DFT results

r²SCAN gives Ba1 In1 Mg1 Sr1 [F4̄3m] a bulk modulus of 23 GPa.

r²SCAN gives Mo1 Rh1 Ti2 [P4/mmm] a bulk modulus of 195 GPa.

r²SCAN predicts that Al1 Pd4 Ti1 [C2/m] has a bulk modulus of 170 GPa.

r²SCAN gives B3 H12 K1 Zn1 [R3] a bulk modulus of 8 GPa.

r²SCAN gives Al4 Fe3 [C2/m] a bulk modulus of 132 GPa.

r²SCAN gives Ag1 Al5 Y6 [Cmmm] a bulk modulus of 67 GPa.

r²SCAN gives C2 Ga1 Sn1 V4 [P6̄m2] a bulk modulus of 165 GPa.

r²SCAN gives Cu1 Ge2 La1 [Cmcm] a bulk modulus of 88 GPa.

r²SCAN predicts that Pt2CuAl [I4/mmm] has a bulk modulus of 217 GPa.

r2SCAN+rVV10 gives La4 S4 Y1 [I4/m] a bulk modulus of 74 GPa.

r²SCAN gives Mo1 Si1 Ti1 [Pnma] a bulk modulus of 195 GPa.

r2SCAN+rVV10 predicts that C12H15NO5 [P21] has a bulk modulus of 15 GPa.

r2SCAN+rVV10 predicts that InSb2Te [P4/mmm] has a bulk modulus of 57 GPa.

r²SCAN predicts that Nd4 O4 Se3 [Amm2] has a bulk modulus of 88 GPa.

r2SCAN+rVV10 gives La3IrBiO [P21/m] a bulk modulus of 55 GPa.

r²SCAN gives Al1 Mn2 V1 [P4/mmm] a bulk modulus of 108 GPa.

r²SCAN gives Hf5 Mo1 Zn4 [P4/mmm] a bulk modulus of 129 GPa.

r²SCAN predicts that Mg1 Sr3 Zn1 [Cmcm] has a bulk modulus of 19 GPa.

r²SCAN gives Ga2 Nb1 Ta1 [Pmc2₁] a bulk modulus of 177 GPa.

r²SCAN gives K1 O7 P2 Yb1 [P2₁/c] a bulk modulus of 38 GPa.

r²SCAN predicts that BaLaCu2O5 [P4/mmm] has a bulk modulus of 137 GPa.

r2SCAN+rVV10 predicts that Cu3 Te4 Zr1 [P4̄3m] has a bulk modulus of 36 GPa.

r²SCAN predicts that gadolinium nickel borocarbide (GdNi₂B₂C) [I4/mmm] has a bulk modulus of 190 GPa.

r²SCAN predicts that Ba3Ti2O7 [Fmm2] has a bulk modulus of 101 GPa.

r2SCAN+rVV10 gives In2 Se5 [I4/m] a bulk modulus of 28 GPa.

r²SCAN gives B2 W1 Zr1 [Amm2] a bulk modulus of 253 GPa.

r²SCAN predicts that Ag2 Al1 La8 [C2/m] has a bulk modulus of 35 GPa.

r2SCAN+rVV10 gives Ca1 Ga1 Ir1 Sr1 [R3m] a bulk modulus of 33 GPa.

r²SCAN predicts that Al8 Au4 Ba1 Si1 [P4mm] has a bulk modulus of 96 GPa.

r2SCAN+U predicts that Ca2 Mo1 Nb1 O6 [C2/m] has a bulk modulus of 175 GPa.

r²SCAN predicts that Al3 Cu2 Ni1 Sc2 Ti1 [Amm2] has a bulk modulus of 118 GPa.

r²SCAN gives Eu1 Ga1 Sn1 [P6₃/mmc] a bulk modulus of 46 GPa.